Q: What does r2SCAN+rVV10 and r2SCAN give for ZrTe5 (Cm)?
A: The largest thickness-shear coupling k² is 17.2 %, the maximum e_31,f is 2.42 C/m2 and the maximum energy harvesting figure of merit is 5.7 GPa.

Task: estimate the r2SCAN+rVV10 and r2SCAN result for In2AsP (I-42d).
Answer: largest thickness-shear coupling k² 0.0 %, maximum e_31,f 0.02 C/m2 and maximum energy harvesting figure of merit 0 GPa

Q: What does r2SCAN+rVV10 and r2SCAN give for CuZn₂GaTe₄ (I-42m)?
A: The largest thickness-shear coupling k² is 0.1 %, the maximum e_31,f is 0.07 C/m2 and the maximum energy harvesting figure of merit is 0 GPa.

Task: estimate the r²SCAN result for wurtzite LiBr.
Answer: largest thickness-shear coupling k² 8.8 %, maximum e_31,f 0.27 C/m2 and maximum energy harvesting figure of merit 1.6 GPa

Task: estimate the r²SCAN result for chalcopyrite MgSiAs2 (I-42d).
Answer: largest thickness-shear coupling k² 0.5 %, maximum e_31,f 0.18 C/m2 and maximum energy harvesting figure of merit 0.3 GPa

Task: estimate the r²SCAN result for LiNbO₂ (R3m).
Answer: largest thickness-shear coupling k² 15.7 %, maximum e_31,f 1.51 C/m2 and maximum energy harvesting figure of merit 14.2 GPa

Task: estimate the r2SCAN+U and HSE06 result for MnInAlF₆ (P312).
Answer: largest thickness-shear coupling k² 14.3 %, maximum e_31,f 0.69 C/m2 and maximum energy harvesting figure of merit 5.8 GPa

Task: estimate the r2SCAN+rVV10 and r2SCAN result for rhombohedral perovskite CsGeBr₃.
Answer: largest thickness-shear coupling k² 7.5 %, maximum e_31,f 0.09 C/m2 and maximum energy harvesting figure of merit 0.07 GPa

Q: What does r²SCAN give for BaPdTeO₆ (P312)?
A: The largest thickness-shear coupling k² is 2.7 %, the maximum e_31,f is 0.52 C/m2 and the maximum energy harvesting figure of merit is 2.7 GPa.

Task: estimate the r²SCAN result for Cu₂Al₂Se₃S (C2).
Answer: largest thickness-shear coupling k² 0.2 %, maximum e_31,f 0.08 C/m2 and maximum energy harvesting figure of merit 0.1 GPa

Q: What does r²SCAN give for Zr₂Ni₂AlSb (I-42d)?
A: The largest thickness-shear coupling k² is 0.3 %, the maximum e_31,f is 0.25 C/m2 and the maximum energy harvesting figure of merit is 0.28 GPa.

Q: What does r²SCAN give for Zn3BeSe4 (I-42m)?
A: The largest thickness-shear coupling k² is 0.0 %, the maximum e_31,f is 0.04 C/m2 and the maximum energy harvesting figure of merit is 0 GPa.